cubic ZrV4W (space group F-43m, No. 216), neutral Zr vacancy defect, 24-atom cell, from the pure elements
functional: DFT (PBEsol)
E_form: 5.47 eV

orthorhombic InTaO4 (100) surface (space group Cmmm, No. 65), 16.9 Å film
functional: DFT (PBEsol)
electron affinity χ: 6.24 eV

rhombohedral ordered Na0.5Li0.5SnBr3 (space group R3, No. 146), Bi atom occupying a Sn lattice site (site 1 of 2), 1 in 6
functional: RS-DDH
net spin magnetic moment per cell: 1 μ_B
maximum local spin moment: 0.406 μ_B

monoclinic Co7NiSiGe3 (space group Pm, No. 6), Fe atom occupying a Co lattice site (site 5 of 7), 1 in 14
functional: DFT (PBEsol)
N(E) within ~0.4 eV of EF: 0.995 states/eV per atom
spin polarisation in the vicinity of the Fermi level: -18.52 %
net spin magnetic moment per cell: 6.727 μ_B
maximum local spin moment: 1.985 μ_B